Relaxed structures from a DFT study of Cr on Nb's site at the 1/2⟨111⟩ screw dislocation in Nb (Im-3m)

They can include metastable forms and reference structures, such as a clean host or a free molecule. Learned potentials proposed many of the starting structures, and made any amorphous part.

The defect in the dipole's cell (CrNb404), relaxed in PBEsol with the first 222 atoms held:
405
Lattice="20.0833 -20.8592 1.4861 20.0833 20.8592 -1.4861 0 0 8.5031" pbc="T T T"
Nb 20.99 17.399 -1.175
Nb 11.526 10.426 -0.655
Nb 15.645 8.146 -0.403
Nb 15.648 12.7 -0.422
Nb 23.69 12.772 -0.394
Nb 19.711 10.424 -0.332
Nb 19.703 15.042 -0.294
Nb 15.62 3.591 -0.241
Nb 6.013 5.881 -0.106
Nb 19.572 19.676 -0.13
Nb 15.473 -1.025 0.122
Nb 10.142 3.651 0.221
Nb 10.147 8.156 0.206
Nb 4.822 -1.022 0.353
Nb 26.31 12.783 0.428
Nb 14.277 5.873 0.534
Nb 14.278 10.423 0.451
Nb 11.457 -8.085 0.644
Nb 11.462 -3.385 0.558
Nb 18.362 8.129 0.621
Nb 18.365 12.718 0.604
Nb 22.359 15.099 0.624
Nb 8.775 1.329 0.714
Nb 4.669 3.598 0.686
Nb 18.322 17.317 0.713
Nb 7.535 -5.726 0.917
Nb 14.212 1.311 0.86
Nb 8.76 5.883 1.038
Nb 18.024 -5.757 1.225
Nb 3.562 -3.392 1.203
Nb 7.447 -1.036 1.178
Nb 18.022 -15.104 1.255
Nb 22.016 -12.722 1.275
Nb 18.009 -10.43 1.293
Nb 14.088 -3.372 1.294
Nb 12.903 8.155 1.34
Nb 26.103 -10.428 1.428
Nb 14.072 -8.076 1.438
Nb 3.401 1.272 1.47
Nb 12.898 3.611 1.486
Nb 17.011 10.423 1.508
Nb 24.991 15.132 1.475
Nb 17.003 5.857 1.586
Nb 21.047 12.747 1.558
Nb 17.01 14.989 1.551
Nb 10.148 -5.739 1.67
Nb 10.145 -1.034 1.655
Nb 20.99 17.399 1.659
Nb 7.389 3.617 1.793
Nb 20.809 -19.681 2.008
Nb 6.207 -3.37 2.03
Nb 16.736 -3.391 2.119
Nb 12.847 -1.041 2.131
Nb 20.678 -15.047 2.173
Nb 20.67 -10.429 2.211
Nb 11.53 5.879 2.225
Nb 11.526 10.426 2.18
Nb 16.691 -12.777 2.273
Nb 24.733 -12.705 2.3
Nb 16.692 -8.084 2.259
Nb 2.158 -1.094 2.29
Nb 12.761 -5.727 2.421
Nb 6.077 1.315 2.434
Nb 15.645 8.146 2.431
Nb 15.648 12.7 2.413
Nb 23.69 12.772 2.44
Nb 28.855 -10.43 2.534
Nb 19.711 10.424 2.502
Nb 19.703 15.042 2.541
Nb 11.511 1.324 2.578
Nb 15.62 3.591 2.593
Nb 8.84 -8.084 2.707
Nb 6.013 5.881 2.729
Nb 19.572 19.676 2.705
Nb 8.831 -3.384 2.768
Nb 15.473 -1.025 2.956
Nb 10.147 8.156 3.04
Nb 19.392 -17.403 3.054
Nb 19.336 -8.107 3.14
Nb 10.142 3.651 3.055
Nb 23.371 -14.994 3.162
Nb 19.334 -12.752 3.156
Nb 23.37 -10.428 3.205
Nb 15.388 -5.726 3.211
Nb 4.822 -1.022 3.187
Nb 15.38 -10.431 3.275
Nb 14.278 10.423 3.285
Nb 26.31 12.783 3.262
Nb 27.473 -12.699 3.39
Nb 11.462 -3.385 3.392
Nb 14.277 5.873 3.369
Nb 18.365 12.718 3.439
Nb 11.457 -8.085 3.478
Nb 8.775 1.329 3.548
Nb 4.669 3.598 3.52
Nb 18.362 8.129 3.456
Nb 22.359 15.099 3.459
Nb 18.322 17.317 3.547
Nb 14.212 1.311 3.694
Nb 7.535 -5.726 3.752
Nb 8.76 5.883 3.872
Nb 22.059 -17.322 4
Nb 3.562 -3.392 4.038
Nb 7.447 -1.036 4.012
Nb 18.022 -15.104 4.089
Nb 22.016 -12.722 4.109
Nb 18.009 -10.43 4.128
Nb 18.024 -5.757 4.059
Nb 14.088 -3.372 4.128
Nb 12.903 8.155 4.175
Nb 26.103 -10.428 4.262
Nb 14.072 -8.076 4.272
Nb 3.401 1.272 4.305
Nb 12.898 3.611 4.321
Nb 17.011 10.423 4.342
Nb 24.991 15.132 4.309
Nb 17.003 5.857 4.421
Nb 21.047 12.747 4.392
Nb 17.01 14.989 4.386
Nb 10.148 -5.739 4.504
Nb 10.145 -1.034 4.489
Nb 20.99 17.399 4.494
Nb 7.389 3.617 4.627
Nb 20.809 -19.681 4.843
Nb 6.207 -3.37 4.864
Nb 20.678 -15.047 5.007
Nb 20.67 -10.429 5.046
Nb 16.736 -3.391 4.953
Nb 12.847 -1.041 4.966
Nb 11.526 10.426 5.014
Nb 16.691 -12.777 5.107
Nb 24.733 -12.705 5.135
Nb 16.692 -8.084 5.093
Nb 2.158 -1.094 5.124
Nb 11.53 5.879 5.059
Nb 15.648 12.7 5.247
Nb 12.761 -5.727 5.255
Nb 6.077 1.315 5.268
Nb 15.645 8.146 5.265
Nb 19.711 10.424 5.336
Nb 23.69 12.772 5.275
Nb 28.855 -10.43 5.368
Nb 11.511 1.324 5.412
Nb 15.62 3.591 5.428
Nb 19.703 15.042 5.375
Nb 8.84 -8.084 5.541
Nb 19.572 19.676 5.539
Nb 8.831 -3.384 5.602
Nb 6.013 5.881 5.563
Nb 15.473 -1.025 5.79
Nb 19.392 -17.404 5.888
Nb 10.142 3.651 5.89
Nb 10.147 8.156 5.874
Nb 23.371 -14.994 5.996
Nb 19.334 -12.752 5.99
Nb 23.37 -10.427 6.039
Nb 19.336 -8.107 5.975
Nb 15.388 -5.726 6.045
Nb 4.822 -1.022 6.022
Nb 15.38 -10.431 6.11
Nb 14.278 10.423 6.12
Nb 26.31 12.783 6.096
Nb 27.473 -12.699 6.225
Nb 11.462 -3.385 6.226
Nb 14.277 5.873 6.203
Nb 11.457 -8.085 6.313
Nb 18.362 8.129 6.29
Nb 18.365 12.718 6.273
Nb 22.359 15.099 6.293
Nb 8.775 1.329 6.382
Nb 4.669 3.598 6.355
Nb 18.322 17.317 6.382
Nb 14.212 1.311 6.529
Nb 7.535 -5.726 6.586
Nb 8.76 5.883 6.706
Nb 22.059 -17.322 6.834
Nb 7.447 -1.036 6.847
Nb 18.022 -15.104 6.923
Nb 22.016 -12.722 6.943
Nb 18.024 -5.757 6.894
Nb 3.562 -3.392 6.872
Nb 18.009 -10.43 6.962
Nb 14.088 -3.372 6.962
Nb 12.903 8.155 7.009
Nb 26.103 -10.428 7.097
Nb 14.072 -8.075 7.106
Nb 3.401 1.272 7.139
Nb 24.991 15.132 7.143
Nb 12.898 3.611 7.155
Nb 17.011 10.423 7.177
Nb 21.047 12.747 7.226
Nb 17.01 14.989 7.22
Nb 10.148 -5.739 7.339
Nb 10.145 -1.034 7.324
Nb 17.003 5.857 7.255
Nb 7.389 3.617 7.461
Nb 20.809 -19.681 7.677
Nb 6.207 -3.37 7.699
Nb 20.678 -15.047 7.841
Nb 16.736 -3.391 7.787
Nb 12.847 -1.041 7.8
Nb 16.691 -12.777 7.942
Nb 20.67 -10.429 7.88
Nb 16.692 -8.084 7.927
Nb 11.53 5.879 7.894
Nb 24.733 -12.705 7.969
Nb 2.158 -1.094 7.958
Nb 12.761 -5.727 8.089
Nb 6.077 1.315 8.103
Nb 28.855 -10.43 8.202
Nb 11.511 1.324 8.247
Nb 8.84 -8.084 8.375
Nb 8.831 -3.384 8.437
Nb 19.392 -17.403 8.723
Nb 23.371 -14.994 8.831
Nb 19.334 -12.752 8.824
Nb 19.336 -8.107 8.809
Nb 15.38 -10.431 8.944
Nb 23.37 -10.427 8.874
Nb 15.388 -5.726 8.88
Nb 27.473 -12.699 9.059
Nb 22.059 -17.322 9.669
Nb 27.617 10.423 -0.594
Nb 23.692 8.074 -0.379
Nb 19.704 5.804 -0.262
Nb 34.162 3.355 -0.153
Nb 19.577 1.177 -0.07
Nb 30.107 1.039 0.229
Nb 30.229 5.724 0.203
Nb 27.483 -3.594 0.395
Nb 36.975 -1.275 0.409
Nb 26.309 8.062 0.442
Nb 26.33 3.305 0.563
Nb 22.373 10.424 0.586
Nb 32.895 1.028 0.685
Nb 36.815 3.384 0.674
Nb 22.366 5.747 0.655
Nb 31.62 -5.882 0.842
Nb 18.321 3.532 0.763
Nb 22.257 1.088 0.856
Nb 26.185 -1.276 1.003
Nb 18.143 -1.093 1.015
Nb 32.839 5.712 0.957
Nb 22.071 -3.536 1.119
Nb 35.708 -3.597 1.192
Nb 31.584 -1.313 1.162
Nb 28.925 8.069 1.233
Nb 22.02 -8.133 1.259
Nb 26.104 -5.871 1.349
Nb 28.906 3.368 1.315
Nb 12.907 12.697 1.323
Nb 14.07 -12.792 1.45
Nb 25.002 10.423 1.438
Nb 35.55 1.016 1.524
Nb 24.999 5.705 1.497
Nb 21.047 8.1 1.573
Nb 10.148 -10.435 1.681
Nb 30.233 -8.157 1.674
Nb 30.245 -3.658 1.672
Nb 20.997 3.448 1.701
Nb 24.924 1.02 1.754
Nb 16.894 1.268 1.821
Nb 20.821 -1.178 1.945
Nb 31.535 3.365 1.936
Nb 34.366 -5.881 1.984
Nb 31.54 8.075 2.003
Nb 20.683 -5.811 2.142
Nb 24.766 -3.59 2.123
Nb 28.879 -1.349 2.148
Nb 27.616 10.422 2.241
Nb 24.738 -8.149 2.284
Nb 34.298 -1.313 2.275
Nb 27.619 5.699 2.287
Nb 38.222 1.089 2.423
Nb 12.764 -10.435 2.471
Nb 28.85 -5.88 2.492
Nb 27.556 1.027 2.495
Nb 23.691 8.075 2.456
Nb 23.661 3.38 2.593
Nb 19.703 5.805 2.572
Nb 34.171 3.36 2.678
Nb 19.574 1.177 2.765
Nb 32.99 -3.617 2.922
Nb 23.506 -1.269 2.89
Nb 19.398 -3.455 3.009
Nb 30.233 5.727 3.043
Nb 23.38 -5.858 3.131
Nb 30.224 1.024 3.058
Nb 15.386 -15.142 3.236
Nb 27.481 -3.613 3.234
Nb 36.98 -1.276 3.242
Nb 26.308 8.062 3.273
Nb 27.479 -8.156 3.375
Nb 26.306 3.346 3.418
Nb 22.373 10.424 3.42
Nb 32.927 1.031 3.522
Nb 36.819 3.386 3.508
Nb 22.363 5.748 3.487
Nb 18.32 3.532 3.596
Nb 31.622 -5.886 3.68
Nb 22.254 1.088 3.696
Nb 18.142 -1.093 3.849
Nb 32.844 5.715 3.791
Nb 26.186 -1.299 3.853
Nb 35.708 -3.6 4.027
Nb 22.07 -3.532 3.951
Nb 31.608 -1.333 4.002
Nb 22.02 -8.133 4.094
Nb 28.922 8.073 4.067
Nb 26.108 -5.872 4.184
Nb 28.913 3.358 4.155
Nb 12.907 12.697 4.158
Nb 14.07 -12.792 4.284
Nb 24.997 5.711 4.335
Nb 25.002 10.423 4.273
Nb 35.558 1.016 4.357
Nb 21.047 8.099 4.408
Nb 10.148 -10.436 4.515
Nb 30.234 -8.159 4.509
Nb 30.237 -3.649 4.506
Nb 20.994 3.448 4.537
Nb 24.934 1.02 4.591
Nb 16.893 1.268 4.656
Nb 34.369 -5.885 4.82
Nb 20.819 -1.178 4.781
Nb 31.545 3.379 4.774
Nb 31.54 8.075 4.838
Nb 20.685 -5.809 4.976
Nb 24.766 -3.59 4.955
Nb 28.871 -1.318 4.974
Nb 24.739 -8.147 5.119
Nb 34.299 -1.32 5.113
Nb 27.624 5.707 5.125
Nb 27.617 10.422 5.075
Nb 12.764 -10.434 5.305
Nb 28.853 -5.878 5.329
Nb 38.222 1.088 5.258
Nb 23.69 8.076 5.289
Nb 23.658 3.375 5.427
Nb 19.703 5.804 5.407
Nb 27.552 1.021 5.499
Nb 34.171 3.363 5.514
Nb 19.576 1.176 5.598
Nb 23.511 -1.259 5.73
Nb 32.984 -3.619 5.761
Nb 19.399 -3.454 5.844
Nb 30.251 1.034 5.888
Nb 30.232 5.729 5.875
Nb 23.381 -5.858 5.965
Nb 15.388 -15.14 6.072
Nb 27.487 -3.595 6.071
Nb 36.975 -1.277 6.078
Nb 26.309 8.061 6.109
Nb 27.479 -8.154 6.211
Nb 26.301 3.355 6.255
Nb 36.817 3.386 6.344
Nb 22.364 5.745 6.323
Nb 22.373 10.423 6.255
Nb 32.938 1.028 6.355
Nb 18.32 3.532 6.432
Nb 31.618 -5.877 6.513
Nb 22.26 1.089 6.533
Nb 32.842 5.717 6.626
Nb 26.174 -1.293 6.694
Nb 18.142 -1.092 6.684
Nb 22.076 -3.532 6.785
Nb 31.578 -1.323 6.842
Nb 22.021 -8.132 6.928
Nb 35.706 -3.6 6.863
Nb 28.926 8.074 6.899
Nb 26.108 -5.866 7.018
Nb 28.894 3.351 7.005
Nb 12.907 12.698 6.992
Nb 14.072 -12.79 7.119
Nb 25.003 10.423 7.107
Nb 35.554 1.016 7.195
Nb 24.998 5.708 7.174
Nb 21.047 8.099 7.242
Nb 10.148 -10.434 7.35
Nb 30.234 -8.154 7.343
Nb 30.222 -3.62 7.341
Nb 24.982 1.02 7.447
Nb 20.996 3.446 7.369
Nb 16.893 1.268 7.49
Nb 20.82 -1.179 7.612
Nb 31.533 3.37 7.612
Nb 34.365 -5.881 7.653
Nb 31.54 8.076 7.673
Nb 20.684 -5.81 7.811
Nb 24.769 -3.583 7.795
Nb 28.799 -1.217 7.801
Nb 34.289 -1.315 7.95
Nb 24.739 -8.147 7.953
Nb 27.62 5.712 7.958
Nb 12.764 -10.434 8.139
Nb 38.221 1.088 8.092
Nb 28.853 -5.868 8.159
Cr 27.481 1.076 8.247
Nb 23.657 3.379 8.261
Nb 32.981 -3.61 8.589
Nb 23.5 -1.267 8.561
Nb 19.398 -3.455 8.677
Nb 23.38 -5.858 8.799
Nb 15.387 -15.141 8.907
Nb 27.479 -8.155 9.043

The defect in the dipole's cell (CrNb404), relaxed in PBEsol with the first 222 atoms held:
405
Lattice="20.0833 -20.8592 1.4861 20.0833 20.8592 -1.4861 0 0 8.5031" pbc="T T T"
Nb 20.99 17.399 -1.175
Nb 11.526 10.426 -0.655
Nb 15.645 8.146 -0.403
Nb 15.648 12.7 -0.422
Nb 19.699 5.807 -0.261
Nb 19.711 10.424 -0.332
Nb 19.703 15.042 -0.294
Nb 15.62 3.591 -0.241
Nb 19.57 1.177 -0.067
Nb 6.013 5.881 -0.106
Nb 19.572 19.676 -0.13
Nb 15.473 -1.025 0.122
Nb 10.142 3.651 0.221
Nb 10.147 8.156 0.206
Nb 27.484 -3.616 0.392
Nb 4.822 -1.022 0.353
Nb 14.277 5.873 0.534
Nb 14.278 10.423 0.451
Nb 18.362 8.129 0.621
Nb 18.365 12.718 0.604
Nb 22.359 15.099 0.624
Nb 8.775 1.329 0.714
Nb 4.669 3.598 0.686
Nb 18.322 17.317 0.713
Nb 31.622 -5.887 0.841
Nb 18.316 3.533 0.764
Nb 22.243 1.089 0.862
Nb 14.212 1.311 0.86
Nb 18.139 -1.093 1.017
Nb 8.76 5.883 1.038
Nb 22.065 -3.538 1.114
Nb 35.714 -3.602 1.193
Nb 3.562 -3.392 1.203
Nb 7.447 -1.036 1.178
Nb 22.019 -8.134 1.258
Nb 26.105 -5.878 1.344
Nb 12.903 8.155 1.34
Nb 12.908 12.694 1.323
Nb 26.103 -10.428 1.428
Nb 3.401 1.272 1.47
Nb 12.898 3.611 1.486
Nb 17.011 10.423 1.508
Nb 17.003 5.857 1.586
Nb 21.047 12.747 1.558
Nb 17.01 14.989 1.551
Nb 30.235 -8.16 1.673
Nb 30.24 -3.655 1.658
Nb 10.145 -1.034 1.655
Nb 20.987 3.453 1.705
Nb 20.99 17.399 1.659
Nb 16.892 1.268 1.823
Nb 7.389 3.617 1.793
Nb 20.811 -1.182 1.946
Nb 20.809 -19.681 2.008
Nb 34.369 -5.885 1.985
Nb 20.682 -5.812 2.14
Nb 24.762 -3.595 2.12
Nb 12.847 -1.041 2.131
Nb 11.53 5.879 2.225
Nb 11.526 10.426 2.18
Nb 24.733 -12.705 2.3
Nb 24.736 -8.151 2.282
Nb 2.158 -1.094 2.29
Nb 6.077 1.315 2.434
Nb 15.645 8.146 2.431
Nb 15.648 12.7 2.413
Nb 28.855 -10.43 2.534
Nb 28.852 -5.884 2.488
Nb 19.711 10.424 2.502
Nb 19.703 15.042 2.541
Nb 11.511 1.324 2.578
Nb 15.62 3.591 2.593
Nb 19.699 5.807 2.573
Nb 6.013 5.881 2.729
Nb 19.572 19.676 2.705
Nb 19.57 1.177 2.767
Nb 32.993 -3.622 2.92
Nb 23.49 -1.273 2.89
Nb 19.394 -3.457 3.008
Nb 15.473 -1.025 2.956
Nb 10.147 8.156 3.04
Nb 23.378 -5.862 3.127
Nb 10.142 3.651 3.055
Nb 23.371 -14.994 3.162
Nb 23.37 -10.428 3.205
Nb 27.484 -3.616 3.227
Nb 4.822 -1.022 3.187
Nb 14.278 10.423 3.285
Nb 27.473 -12.699 3.39
Nb 27.478 -8.159 3.373
Nb 14.277 5.873 3.369
Nb 18.365 12.718 3.439
Nb 8.775 1.329 3.548
Nb 4.669 3.598 3.52
Nb 18.362 8.129 3.456
Nb 22.359 15.099 3.459
Nb 18.322 17.317 3.547
Nb 18.316 3.533 3.599
Nb 31.622 -5.887 3.676
Nb 22.243 1.089 3.696
Nb 14.212 1.311 3.694
Nb 22.065 -3.538 3.949
Nb 18.139 -1.093 3.851
Nb 8.76 5.883 3.872
Nb 22.059 -17.322 4
Nb 35.714 -3.602 4.027
Nb 3.562 -3.392 4.038
Nb 7.447 -1.036 4.012
Nb 22.019 -8.134 4.092
Nb 26.105 -5.878 4.179
Nb 12.903 8.155 4.175
Nb 12.908 12.694 4.157
Nb 26.103 -10.428 4.262
Nb 3.401 1.272 4.305
Nb 12.898 3.611 4.321
Nb 17.011 10.423 4.342
Nb 17.003 5.857 4.421
Nb 21.047 12.747 4.392
Nb 17.01 14.989 4.386
Nb 30.235 -8.16 4.508
Nb 30.24 -3.655 4.492
Nb 10.145 -1.034 4.489
Nb 20.987 3.453 4.539
Nb 20.99 17.399 4.494
Nb 7.389 3.617 4.627
Nb 16.892 1.268 4.657
Nb 20.809 -19.681 4.843
Nb 34.369 -5.885 4.819
Nb 20.811 -1.182 4.78
Nb 20.682 -5.812 4.975
Nb 24.762 -3.596 4.954
Nb 12.847 -1.041 4.966
Nb 11.526 10.426 5.014
Nb 24.733 -12.705 5.135
Nb 24.736 -8.151 5.116
Nb 2.158 -1.094 5.124
Nb 11.53 5.879 5.059
Nb 15.648 12.7 5.247
Nb 28.852 -5.884 5.322
Nb 6.077 1.315 5.268
Nb 15.645 8.146 5.265
Nb 19.711 10.424 5.336
Nb 28.855 -10.43 5.368
Nb 11.511 1.324 5.412
Nb 15.62 3.591 5.428
Nb 19.699 5.807 5.407
Nb 19.703 15.042 5.375
Nb 19.572 19.676 5.539
Nb 19.57 1.177 5.602
Nb 6.013 5.881 5.563
Nb 23.49 -1.273 5.725
Nb 32.993 -3.622 5.755
Nb 19.394 -3.457 5.843
Nb 15.473 -1.025 5.79
Nb 10.142 3.651 5.89
Nb 10.147 8.156 5.874
Nb 23.371 -14.994 5.996
Nb 23.37 -10.427 6.039
Nb 23.378 -5.862 5.961
Nb 4.822 -1.022 6.022
Nb 27.484 -3.616 6.061
Nb 14.278 10.423 6.12
Nb 27.473 -12.699 6.225
Nb 27.478 -8.159 6.207
Nb 14.277 5.873 6.203
Nb 18.362 8.129 6.29
Nb 18.365 12.718 6.273
Nb 22.359 15.099 6.293
Nb 8.775 1.329 6.382
Nb 18.316 3.533 6.433
Nb 4.669 3.598 6.355
Nb 18.322 17.317 6.382
Nb 31.622 -5.887 6.51
Nb 22.243 1.089 6.53
Nb 14.212 1.311 6.529
Nb 18.139 -1.093 6.686
Nb 8.76 5.883 6.706
Nb 22.059 -17.322 6.834
Nb 22.065 -3.538 6.783
Nb 7.447 -1.036 6.847
Nb 22.019 -8.134 6.926
Nb 35.714 -3.602 6.861
Nb 3.562 -3.392 6.872
Nb 26.105 -5.878 7.013
Nb 12.903 8.155 7.009
Nb 12.908 12.694 6.991
Nb 26.103 -10.428 7.097
Nb 3.401 1.272 7.139
Nb 12.898 3.611 7.155
Nb 17.011 10.423 7.177
Nb 21.047 12.747 7.226
Nb 17.01 14.989 7.22
Nb 30.235 -8.16 7.342
Nb 30.24 -3.655 7.327
Nb 10.145 -1.034 7.324
Nb 17.003 5.857 7.255
Nb 20.987 3.453 7.373
Nb 16.892 1.268 7.491
Nb 7.389 3.617 7.461
Nb 20.811 -1.182 7.614
Nb 20.809 -19.681 7.677
Nb 34.369 -5.885 7.653
Nb 20.682 -5.812 7.809
Nb 24.762 -3.595 7.789
Nb 12.847 -1.041 7.8
Nb 11.53 5.879 7.894
Nb 24.733 -12.705 7.969
Nb 24.736 -8.151 7.951
Nb 2.158 -1.094 7.958
Nb 6.077 1.315 8.103
Nb 28.855 -10.43 8.202
Nb 28.852 -5.884 8.157
Nb 11.511 1.324 8.247
Nb 32.993 -3.622 8.589
Nb 23.49 -1.273 8.559
Nb 19.394 -3.457 8.677
Nb 23.371 -14.994 8.831
Nb 23.378 -5.862 8.795
Nb 23.37 -10.427 8.874
Nb 27.478 -8.159 9.042
Nb 27.473 -12.699 9.059
Nb 22.059 -17.322 9.669
Nb 27.632 10.42 -0.595
Nb 23.695 8.081 -0.386
Nb 23.693 12.77 -0.396
Nb 23.648 3.39 -0.242
Nb 34.169 3.383 -0.152
Nb 30.238 1.039 0.227
Nb 30.268 5.789 0.183
Nb 36.979 -1.273 0.408
Nb 26.328 8.072 0.429
Nb 26.317 12.779 0.429
Nb 11.456 -8.1 0.645
Nb 11.462 -3.391 0.558
Nb 26.3 3.373 0.585
Nb 22.376 10.425 0.582
Nb 32.934 1.046 0.703
Nb 36.814 3.397 0.679
Nb 22.361 5.753 0.65
Nb 7.538 -5.731 0.919
Nb 26.17 -1.313 1.019
Nb 32.837 5.74 0.958
Nb 18.022 -5.761 1.225
Nb 31.606 -1.327 1.167
Nb 28.942 8.08 1.227
Nb 18.014 -15.096 1.263
Nb 22.015 -12.722 1.278
Nb 18 -10.436 1.301
Nb 14.088 -3.376 1.293
Nb 28.927 3.393 1.318
Nb 13.982 -12.788 1.437
Nb 14.065 -8.093 1.435
Nb 25.011 10.422 1.432
Nb 35.558 1.024 1.526
Nb 25.002 5.727 1.496
Nb 24.993 15.131 1.475
Nb 21.048 8.103 1.57
Nb 10.182 -10.489 1.658
Nb 10.147 -5.747 1.673
Nb 24.91 1.023 1.757
Nb 31.549 3.402 1.944
Nb 31.544 8.079 1.945
Nb 6.208 -3.372 2.031
Nb 16.736 -3.395 2.118
Nb 28.873 -1.325 2.134
Nb 20.676 -15.045 2.176
Nb 20.668 -10.43 2.215
Nb 27.631 10.422 2.238
Nb 16.675 -12.776 2.275
Nb 16.684 -8.094 2.26
Nb 34.303 -1.315 2.279
Nb 27.634 5.729 2.288
Nb 12.761 -5.74 2.42
Nb 38.222 1.093 2.423
Nb 23.694 8.081 2.449
Nb 23.694 12.77 2.439
Nb 12.753 -10.45 2.466
Nb 27.538 1.041 2.583
Nb 23.649 3.39 2.592
Nb 8.846 -8.095 2.704
Nb 34.174 3.376 2.688
Nb 8.832 -3.386 2.769
Nb 30.242 5.75 3.043
Nb 19.389 -17.4 3.056
Nb 19.334 -8.111 3.142
Nb 30.24 1.041 3.059
Nb 15.377 -15.119 3.24
Nb 19.328 -12.752 3.163
Nb 15.388 -5.732 3.211
Nb 36.979 -1.274 3.242
Nb 15.366 -10.447 3.277
Nb 26.317 8.072 3.274
Nb 26.314 12.777 3.262
Nb 11.462 -3.39 3.392
Nb 26.298 3.374 3.418
Nb 22.375 10.425 3.415
Nb 11.453 -8.106 3.476
Nb 32.933 1.043 3.539
Nb 36.817 3.394 3.513
Nb 22.36 5.753 3.483
Nb 7.537 -5.73 3.754
Nb 32.839 5.738 3.8
Nb 26.17 -1.313 3.853
Nb 31.607 -1.327 4.001
Nb 18.018 -15.099 4.094
Nb 22.014 -12.723 4.112
Nb 18.005 -10.433 4.132
Nb 18.022 -5.761 4.059
Nb 14.088 -3.376 4.127
Nb 28.942 8.08 4.063
Nb 28.922 3.39 4.154
Nb 14.054 -12.788 4.295
Nb 14.07 -8.084 4.275
Nb 24.996 5.726 4.333
Nb 25.005 10.423 4.269
Nb 24.994 15.128 4.31
Nb 35.558 1.023 4.36
Nb 21.048 8.103 4.405
Nb 10.157 -10.448 4.517
Nb 10.149 -5.747 4.505
Nb 24.911 1.025 4.592
Nb 31.554 3.401 4.785
Nb 6.208 -3.372 4.865
Nb 31.537 8.078 4.906
Nb 20.676 -15.046 5.012
Nb 16.736 -3.393 4.952
Nb 28.873 -1.323 4.969
Nb 16.684 -12.775 5.112
Nb 20.668 -10.429 5.051
Nb 16.687 -8.091 5.095
Nb 34.304 -1.317 5.114
Nb 27.633 5.739 5.127
Nb 27.631 10.412 5.077
Nb 12.755 -10.449 5.308
Nb 12.76 -5.736 5.256
Nb 38.223 1.091 5.258
Nb 23.696 8.08 5.283
Nb 23.693 12.769 5.274
Nb 27.537 1.042 5.417
Nb 23.648 3.391 5.427
Nb 8.842 -8.091 5.54
Nb 34.171 3.378 5.523
Nb 8.832 -3.388 5.604
Nb 19.388 -17.401 5.891
Nb 30.237 1.043 5.895
Nb 30.245 5.752 5.886
Nb 19.329 -12.751 5.997
Nb 19.332 -8.109 5.977
Nb 15.387 -5.73 6.044
Nb 15.376 -15.13 6.081
Nb 15.365 -10.437 6.116
Nb 36.979 -1.274 6.076
Nb 26.326 8.071 6.11
Nb 26.317 12.775 6.096
Nb 11.462 -3.39 6.227
Nb 11.46 -8.106 6.317
Nb 26.3 3.376 6.252
Nb 36.815 3.392 6.345
Nb 22.36 5.754 6.32
Nb 22.375 10.424 6.252
Nb 32.935 1.042 6.37
Nb 7.537 -5.731 6.588
Nb 26.17 -1.313 6.687
Nb 32.817 5.777 6.658
Nb 31.606 -1.327 6.835
Nb 18.013 -15.097 6.931
Nb 22.012 -12.722 6.947
Nb 18.023 -5.759 6.894
Nb 29.013 8.08 6.919
Nb 17.999 -10.435 6.969
Nb 14.088 -3.375 6.962
Nb 28.927 3.397 6.992
Nb 14.053 -12.788 7.132
Nb 14.067 -8.088 7.111
Nb 25.011 10.421 7.101
Nb 24.994 15.129 7.144
Nb 35.558 1.024 7.196
Nb 25.001 5.728 7.165
Nb 21.046 8.103 7.239
Nb 10.148 -5.751 7.341
Nb 10.159 -10.449 7.359
Nb 24.91 1.025 7.427
Nb 31.552 3.393 7.616
Nb 6.208 -3.373 7.699
Cr 31.539 8.078 7.677
Nb 20.675 -15.046 7.845
Nb 16.736 -3.394 7.787
Nb 28.872 -1.324 7.802
Nb 20.666 -10.429 7.884
Nb 16.685 -8.089 7.927
Nb 34.303 -1.316 7.948
Nb 16.672 -12.776 7.957
Nb 27.635 5.731 7.958
Nb 12.762 -5.737 8.088
Nb 38.222 1.093 8.092
Nb 12.73 -10.491 8.168
Nb 27.538 1.043 8.251
Nb 8.847 -8.099 8.379
Nb 8.833 -3.388 8.438
Nb 19.388 -17.401 8.725
Nb 19.328 -12.752 8.832
Nb 19.333 -8.11 8.811
Nb 15.377 -15.128 8.913
Nb 15.365 -10.439 8.949
Nb 15.387 -5.733 8.879
